DFT results

DFT (r2SCAN) run on amorphous InGaZnO_x (In/Ga/Zn molar ratio 1/1/2), Zn atom (neighbours O at 1.93, 1.98, 2.00 and 2.02 Å; nearest metal In at 2.99 Å; 2.81 Å from the defect) at interstitial H (charge +1; as a hydroxyl; nearest metals Zn at 2.6 Å, In at 2.6 Å, In at 2.8 Å, Zn at 2.8 Å and Ga at 3.0 Å) (remark: such values missed their lab check; a learned potential made the glass) finished: ⁶⁷Zn quadrupole coupling constant (C_Q) = 27.3 MHz, asymmetry parameter η of the electric field gradient tensor = 0.30